Simulation summary

[PET-OMAD-S (machine-learned potential)] Cs2SnCl4Br2 in C2/m, monoclinic: E_f = -1.49 eV per atom
[r2SCAN+D3(BJ)] Ag6As2O6SeS in R3, rhombohedral: E_f = -0.38 eV per atom
[DFT-PBEsol] Li2HgSnTe4 in I-42m, tetragonal: E_f = -0.45 eV per atom
[SCAN] Na2Ca2SbBi in P4mm, tetragonal: E_f = -0.71 eV per atom
[DFT-HSE06] HfTiCu in I4mm, tetragonal (remark: doubtful: it includes the strain energy of another functional's geometry): E_f = -0.09 eV per atom
[DFT-r2SCAN] IrTaO4 in I4_1md, tetragonal: E_f = -2.06 eV per atom
[DFT-HSE06] InGa4As4Sb in R3m (remark: doubtful: it includes the strain energy of another functional's geometry): E_f = -0.34 eV per atom
[TM] Ca4La2AlInO2 in I4/mmm, tetragonal: E_f = -1.42 eV per atom
[DFT-HSE06] V2GeN in P6_3/mmc, hexagonal: E_f = -0.76 eV per atom
[DFT-PBEsol] Au2In2Sb in P-3m1, trigonal: E_f = -0.11 eV per atom
[r2SCAN+D3(BJ)] Lu2In2GaN5 in R-3m, rhombohedral: E_f = -0.86 eV per atom
[DFT-PBEsol] zinc telluride in P6_422, hexagonal: E_f = -0.27 eV per atom [experimental value: ZnTe (zincblende (B3), F-43m): formation enthalpy = -120 kJ/mol, or -0.624 eV/atom (298 K)]
[DFT-PBEsol] BaLaZn2Si2 in P-3m1: E_f = -0.53 eV per atom
[DFT-r2SCAN] Ca2PtAu in P4/mmm, tetragonal: E_f = -0.89 eV per atom
[PET-MAD-S 1.6+D3(BJ) (machine-learned potential)] Zn2SnSiAs4 in I-4: E_f = -0.26 eV per atom
[DFT (LDA)] Mg2Sc2Ni in I4/mmm, tetragonal: E_f = -0.25 eV per atom
[DFT-HSE06] Ga2PbTe4 in C2/m, monoclinic: E_f = -0.31 eV per atom
[optB86b-vdW] InB4PSb2As2 in P1, triclinic (remark: doubtful: it includes the strain energy of another functional's geometry): E_f = 0.22 eV per atom
[DFT-PBEsol] PbSn3Se4 in Cmmm, orthorhombic: E_f = -0.47 eV per atom
[DFT-HSE06] IrIn2 in Fm-3m, cubic (remark: doubtful: it includes the strain energy of another functional's geometry): E_f = -0.26 eV per atom
[DFT (LDA)] Rb2HOCl in P2_1/m, monoclinic: E_f = -1.77 eV per atom
[LAK] BaLa2Ni in R3m (remark: doubtful: it includes the strain energy of another functional's geometry): E_f = -0.02 eV per atom
[TPSS] ordered Ga0.625Al0.375As in Amm2, orthorhombic (remark: doubtful: it includes the strain energy of another functional's geometry): E_f = -0.39 eV per atom
[DFT-r2SCAN] La2AuCuGe2 in P3m1, trigonal: E_f = -0.85 eV per atom
[DFT-PBEsol] TaPd6In in P4/mmm, tetragonal: E_f = -0.55 eV per atom
[DFT-HSE06] CaZr2TeO8 in Cmmm: E_f = -2.65 eV per atom
[PET-OMat-S (machine-learned potential)] BaRhIrAl2 in I-4m2, tetragonal: E_f = -0.62 eV per atom
[DFT-HSE06] HfSi4C3Ge2 in Cm: E_f = 0.18 eV per atom
[DFT-r2SCAN] PtPd2Cu in Cmmm, orthorhombic: E_f = -0.11 eV per atom
[r2SCAN+D3(BJ)] Ag2GaBSe2S2 in C2, monoclinic: E_f = -0.43 eV per atom
[r2SCAN+D3(BJ)] MgCdZn3S5 in R3m: E_f = -1.11 eV per atom
[DFT-PBEsol] Mg2CdZn2O5 in I-4m2, tetragonal: E_f = -1.83 eV per atom